GeZr (space group Cmcm) / r2SCAN meta-GGA / distance from Zr to its farthest first-shell neighbor: 3.021 Å